Simulation summary

Calculations on a neutral antimony antisite on the platinum site (site 2 of 5) in SrPt5Sb (No. 2) (42-atom simulation cell) with HISS yield a density of states within about 0.4 eV of the Fermi level of 0.410 states/eV per atom. Calculations on the (100) surface of MnAg3Se4 (I-42m) (8.8 Å film) with r²SCAN+rVV10 (remark: doubtful: it includes the strain energy of another functional's geometry) yield a surface energy of 0.40 J/m². Calculations on the (010) face of VAu (No. 11) (6.9 Å slab) with PBEsol yield a density of states within about 0.2 eV of the Fermi level of 0.947 states/eV per atom. Calculations on antimony-site sulfur (8-fold site) in RbSb (No. 14) (1 of 16 replaced) with r²SCAN yield a net spin moment of the cell of 1 μB and a largest spin moment on one atom of 0.263 μB.